First-principles data

Calculations on Pd3In (space group #221) (r2SCAN structure) with LAK yield an areal ballistic conductance for transport normal to the (001) plane of 0.709 ×10¹⁵ S/m², an areal ballistic conductance for transport normal to the (110) plane of 0.727 ×10¹⁵ S/m² and an areal ballistic conductance for transport normal to the (111) plane of 0.723 ×10¹⁵ S/m². With RPBE, we obtain for an isolated B adatom on clean Ta-terminated θ-TaN(0001) (remark: not checked against measurements) an E_ads (vs. isolated atom, negative = bound) of -5.684 eV. Calculations on a surface Si atom (bonded to 2 Si and Ge, and to O of the adsorbate; 1.3 Å below the adsorbate-free surface's top heavy atom) beside reacted N2O (split into N2 (with no bond to the surface) and O (on Si)) on Si0.5Ge0.5(100)(2×1) surface with one hydrogen atom bonded to each end of every dimer (coverage 0.82 per nm²) with r2SCAN ΔSCF on r2SCAN+rVV10 geometries (remark: one random arrangement of the alloy; other products may be lower) yield a Si 2p3/2 BE (vs. E_vac of the adsorbate-free surface, one-point calibration to experiment) of 104.80 eV, a Si 2p3/2 BE shift from the substrate signal of 0.84 eV, an initial-state contribution to the Si 2p3/2 core-level shift relative to the substrate peak of 0.46 eV and a Si 2p3/2 XPS shift due to final-state effects, measured from the substrate's own peak of 0.38 eV. Calculations on a near-interface O vacancy with incorporated NH in model 2 of the a-SiO2/a-InGaZnO4 stack (1.3 Å into the amorphous InGaZnO4 from interface 2) with HSE06 hybrid DFT (remark: one site in one model; a lower structure may be missing; the passivant doesn't stay bonded at the defect; includes a wider rearrangement of the stack; an unsure charge correction; not checked against measurements) yield a passivation reaction energy (negative if exothermic) exchanging atoms with N2 molecules and H2 molecules, Fermi level at mid-gap of amorphous InGaZnO4 of 1.70 eV and a passivation reaction energy using NH3 as the source and giving off H2 (negative for exothermic), with EF at mid-gap of amorphous InGaZnO4 of 2.82 eV. Calculations on one W atom on free-standing monolayer 1H-MoSe2 with two neighbouring empty Se columns with HSE06+rVV10 on r2SCAN+rVV10 geometries (remark: the same calculation in r2SCAN+rVV10 missed its lab check; a lower state that displaces an atom of the sheet isn't counted) yield an E_ads at the most favorable site, referenced to the isolated atom, positive for binding of 6.64 eV and an energy of the lowest-energy site referenced to the adatom on the pristine sheet of -5.08 eV. With r2SCAN + one-dimensional multiphonon theory with HSE06 coupling, we obtain for a substitutional Te impurity at the O site in monoclinic ZrO2 (on the O site with 3 Zr neighbours at a mean 2.09 Å, net spin 1 μB at charge +1 and 0 μB at charge 0) (remark: it has rearranged away from the named sites; one charge is never the lowest (negative U); the host also self-traps holes; from an extrapolated curve; depends on where the coupling is taken; such values missed their lab check badly, and real capture can be far faster) a hole-capture cross section of the 0 charge state at 300 K, direct multiphonon process of 3.4e-19 cm². With r2SCAN+rVV10//rev-vdW-DF2, we obtain for bromine-assisted activation H2* + Br* → HBr* + H* on Mo(110) precovered with 6.2 Br per nm² (1.12 nm² cell) (remark: not checked against measurements) a reaction energy E_rxn, non-interacting separate adsorbates of 1.32 eV. Calculations on the reaction [C5H4N]* + MoO2Cl2 → Cl* + [C5H4N]MoO2Cl* at a full inhibitor layer of pyridine (bound by pyridine → C5H4N* + H*; 3.8 per nm²) on clean (001) surface of C54-TiSi2 (1.57 nm² cell) with optB88-vdW//r2SCAN+rVV10 (remark: not checked against measurements; from a constrained structure, not a true saddle; the slab has a lower form) yield an apparent activation energy relative to the separated reactants of -0.20 eV. Calculations on the etch step (*O)3Si(CH3) + H2O(g) → (*O)2Si(CH3)(OH) + *OH (H2O breaking the Si-O back bond) on α-cristobalite SiO2(101) with 4.9 Si-CH3 per nm² (1.63 nm² cell) with transition-state theory on HSE06-D3(BJ)//r2SCAN+rVV10 with a ωB97M-V cluster correction (remark: r2SCAN+rVV10 missed its lab check on barriers; a lower path may exist) yield a log10 of the forward rate per vacant site (s⁻¹) from the gas at a reactant partial pressure of 1 Torr and 25 °C of -24.5, a log10 of the forward rate per vacant site (s⁻¹) from the gas at a reactant partial pressure of 1 Torr and 250 °C of -13.3, a log10 of the forward rate per vacant site (s⁻¹) from the gas at a reactant partial pressure of 1 Torr and 600 °C of -7.2, a log10 of the elementary-step rate constant in s⁻¹ from the adsorbed state at T = 25 °C of -19.0, a log10 of the elementary-step rate constant in s⁻¹ from the adsorbed state at T = 250 °C of -5.9 and a log10 of the elementary-step rate constant in s⁻¹ from the adsorbed state at T = 600 °C of 1.0. Calculations on interstitial As in AlSb (space group F-43m) with HSE06 hybrid DFT (remark: a lower state may be missing; spin-orbit coupling matters here, and is left out; a charge may not be stable; this method missed its lab check) yield a (+1/0) thermodynamic transition level above the valence band edge of 0.59 eV, a (+1/0) thermodynamic transition level below the conduction band edge of 1.17 eV, a (0/-1) thermodynamic transition level above the valence band edge of 0.70 eV and a (0/-1) thermodynamic transition level below the conduction band edge of 1.06 eV. Calculations on gaseous Zn(OEt) (name: ethoxozinc) with ωB97M-V//ωB97X-D3(BJ) (remark: the ion is at best metastable) yield a cation relaxation energy (E_relaxed − E_neutral geometry) of -0.17 eV. Calculations on the gas-phase reaction Al(CH3O)I2 → AlI2 + CH3O with PBE0-D3(BJ) (remark: not checked against measurements) yield a heat of reaction, ΔH, at 298 K of 423.5 kJ mol⁻¹ and a ΔrS(298 K, 1 bar) of 161 J/(mol K). With HSE06 on r2SCAN geometries, we obtain for an O atom (bonded to 4 Zn; 2.83 Å from the defect) at an O vacancy holding one H (charge -1; as H on metal; the missing O was bonded to 1 In, 1 Ga and 2 Zn; nearest metals Ga at 1.9 Å, Zn at 2.1 Å, In at 2.3 Å, Ga at 2.4 Å and Zn at 2.5 Å) in non-crystalline InGaZnO4 formed by cooling at 270 kelvin per picosecond (remark: such values missed their lab check; a learned potential made the glass; metals trap two of the electrons, and in HSE06 such forms are almost never as stable as charge +1) a nuclear quadrupole coupling constant C_Q of ¹⁷O of -2.00 MHz. Calculations on an S atom (bonded to C, and to Rh of the surface) of intact adsorbed COS on clean (111) surface of rhodium (coverage 1.01 per nm²) with r2SCAN on r2SCAN+rVV10 geometries (remark: at best metastable, as a reacted form is lower) yield a Bader effective charge of sulfur in the ground state of 0.47 e, a S Bader charge (core-hole state, incl. hole charge) of 0.15 e and a ΔN_Bader of the adsorbate (core-hole state minus ground state, overestimates charge transfer) of 0.73. Calculations on the reaction [CH3O]* + Ru(EtCp)2 → EtCp* + [CH3O]Ru(EtCp) (Ru(EtCp)2 = bis(ethylcyclopentadienyl)ruthenium) at a full inhibitor layer of trimethoxy(phenyl)silane (bound by SiPh(OMe)3 → SiC8H11O2* + CH3O*; 1.1 per nm²) on bare TiN(100) (1.78 nm² cell) with optB88-vdW//r2SCAN+rVV10 (remark: not checked against measurements) yield a reaction energy to the fully separated products, referenced to the separated reactants of 3.33 eV. Calculations on a single Cu adatom on Cu(100) with Ni in a quarter of its top layer with DFT (PBEsol) (remark: not checked against measurements; the added element's arrangement is assumed) yield a lowest hopping diffusion barrier of 0.739 eV and a surface exchange barrier of 0.872 eV. Calculations on the dissociative attachment of a free electron to CF3SH (gas phase, products CF2SH⁻ and F) (parent molecule: trifluoromethanethiol) with CCSD(T)//ωB97X-D3(BJ) (remark: not checked against measurements) yield a thermodynamic threshold (T = 0 K) of 3.65 eV. With transition-state theory with Eckart tunneling on ωB97M-V//ωB97X-D3(BJ), we obtain for the gas-phase reaction Al(CH3CH(CH3)O)(CH3)2 + cyclo[OSiH2OSiH2OSiH2] → Al(OSiH2OSiH2OSiH2CH3)(CH3CH(CH3)O)(CH3) (second reactant: a molecular model of a siloxane ring of three Si; surface modeled: silica) (remark: not checked against measurements) a log10 k_HPL at 100 °C (k in cm³/molecule/s) of -21.2, a log10 k_HPL at 200 °C (k in cm³/molecule/s) of -20.2, a log10 k_HPL at 300 °C (k in cm³/molecule/s) of -19.6 and a log10 k_HPL at 400 °C (k in cm³/molecule/s) of -19.0. Calculations on a threefold-coordinated Si with two C and one N neighbours and an unpaired dangling bond, near the nitrided SiO2/4H-SiC(11-20) interface (0.6 Å into the 4H-SiC from interface 1, total charge 0, reaction: Si-H + H2O → Si-OH + H2) with r2SCAN+rVV10 + transition-state theory with a kT/h prefactor (remark: one path at one site in one model; not checked against measurements) yield a common logarithm of the forward rate coefficient in s⁻¹, with zero-point correction, at 125 °C of 1.7, a common logarithm of the forward rate coefficient in s⁻¹, with zero-point correction, at 400 °C of 6.5, a base-10 logarithm of the reverse rate constant (s⁻¹) including zero-point energy at 125 °C of -5.5 and a base-10 logarithm of the reverse rate constant (s⁻¹) including zero-point energy at 400 °C of 2.2. With CCSD(T)//ωB97X-D3(BJ), we obtain for the dissociative attachment of a free electron to MnH(CO)2 (gas phase, products Mn(CO)2⁻ and H) (remark: not checked against measurements; a ground state's spin is unsure) a thermodynamic threshold (T = 0 K) of 1.88 eV. With r2SCAN + T-matrix and Boltzmann transport, we obtain for V_O in α-Al2O3 (space group #167) (neutral, 1e20 defects/cm³) (remark: this method missed its lab check; a lower structure may have been missed; this charge state may not be the stable one) a 300 K lattice thermal conductivity k⊥c of 34.9 W/(m K) and a κph(300 K) along c of 36.4 W/(m K). Calculations on a surface Ru atom (bonded to 9 Ru, and to Si of the adsorbate; 1.2 Å below the adsorbate-free surface's top heavy atom) beside reacted SiCl4 (split into Cl2Si (on O and Ru) and 2 × Cl (on Ru)) on O(2×2)/Ru(0001) surface with hcp-site O at 1/4 ML coverage (coverage 0.99 per nm²) with r2SCAN ΔSCF on r2SCAN+rVV10 geometries (remark: its lab check passed, but had no case like this; other products may be lower) yield a Ru 3d5/2 binding energy (referenced to the Fermi level, calibrated to one measured line) of 279.70 eV, a Ru 3d5/2 BE shift from the substrate signal of -0.30 eV, an initial-state contribution to the Ru 3d5/2 core-level shift relative to the substrate peak of -0.39 eV and a Ru 3d5/2 XPS shift due to final-state effects, measured from the substrate's own peak of 0.09 eV. Calculations on MoCl5 adsorbed on a full inhibitor layer of trimethoxy(propyl)silane (bound by Si(nPr)(OMe)3 → SiC5H13O2* + CH2O* + ½ H2; 2.0 per nm²), less one molecule per cell, on bare tungsten(110) (1.48 nm² cell) with transition-state theory on rev-vdW-DF2//r2SCAN+rVV10 (remark: not checked against measurements; its electronic state is in doubt; the reference layer relaxed to a lower form; with estimated vibrations) yield an activation energy for molecular desorption from the Arrhenius equation at 400 °C of 6.17 eV, a 250 °C rate constant for desorption as the intact molecule, as log10(k/s⁻¹) of -40.7, a 400 °C rate constant for desorption as the intact molecule, as log10(k/s⁻¹) of -27.5 and a 550 °C rate constant for desorption as the intact molecule, as log10(k/s⁻¹) of -19.1. With HSE06 hybrid DFT, we obtain for amorphous indium gallium zinc oxide (In:Ga:Zn = 3:1:2 in atomic ratio) with interstitial oxygen (at a site where it rests at charge 0 as a peroxide ion, with O bonded to Ga at 1.95 Å, Zn at 2.38 Å, and O bonded to Zn at 1.98 Å, In at 2.40 Å, In at 2.50 Å, Fermi level at the conduction band minimum, against ½O2) (remark: a learned potential made the glass; not checked against measurements, and a related check on crystals missed; one site in one model) a charged-state formation energy (q = 0) of 0.54 eV. Calculations on the gas-phase dissociation Me2S2 → CH3SSCH2 + H (parent molecule: dimethyl disulfide) with PBE0-D3(BJ)//ωB97X-D3(BJ) (remark: not checked against measurements) yield a D_0 of 3.90 eV. Calculations on an unsupported (110) film with a thickness of 1.84 nm, made of CuAl2 (space group #140) (17 atomic layers, both faces Al-terminated and cut 1.35 Å above the next Al layer, 300 K, current along [001]) with r2SCAN meta-GGA (remark: not checked against measurements) yield a ballistic conductance per unit width at E − EF = -0.2 eV of 20.8 G₀/nm, a ballistic conductance per unit width at E − EF = -0.1 eV of 20.3 G₀/nm, a ballistic conductance per unit width at E − EF = +0.1 eV of 20.2 G₀/nm and a ballistic conductance per unit width at E − EF = +0.2 eV of 19.6 G₀/nm. Calculations on a 2-atom Co cluster on monolayer 1T-PtSe2 with r2SCAN+rVV10 (remark: this method missed its lab check; reactions weren't searched for, so a lower one may exist) yield an energy of the surface-bond-breaking configuration relative to the lowest-energy intact configuration of -1.84 eV. Calculations on the gas-phase reaction RuCl2 → RuCl + Cl with ωB97M(2)//PBE0-D3(BJ) (remark: not checked against measurements; spin-orbit coupling is treated only roughly) yield a bond dissociation enthalpy at 298 K of 397.9 kJ mol⁻¹. Calculations on one Cd atom on free-standing pristine monolayer 1T-HfSe2 (where it lands, in a periodic sheet of 48 atoms) with HSE06+rVV10 on r2SCAN+rVV10 geometries yield an E_HOMO vs. vacuum level on the side with the atom of -5.64 eV and a lowest unoccupied level relative to vacuum on the atom side of -4.80 eV. With B2GP-PLYP-D3(BJ)//ωB97X-D3(BJ), we obtain for the gas-phase dissociative electron attachment e⁻ + TeCl(NMe2) → TeCl + NMe2⁻ (remark: not checked against measurements) a thermodynamic threshold (T = 0 K) of 1.55 eV. Calculations on an O vacancy near the interface of orthorhombic Hf0.5Zr0.5O2(100) on amorphous SiO2 (1.8 Å into the amorphous SiO2 from interface 1, total charge +1, reaction: Si-H-Si → Si-Si + H on a nearby anion) with HISS (remark: one path at one site in one model; not checked against measurements) yield an Ea (forward) of 1.93 eV, a barrier height for the reverse reaction of 3.82 eV and an energy of reaction (final minus initial state) of -1.89 eV. Calculations on wurtzite GaN with Mg on 4.17% of the cation sites and Nb on 2.08% of the cation sites (stress-free, one quasi-random Ga45Mg2NbN48 cell, lowest unconstrained path found for polarization reversal in 48 formula units) with DFT-LDA (remark: not checked against measurements) yield a ferroelectric switching barrier of 114.8 meV per formula unit.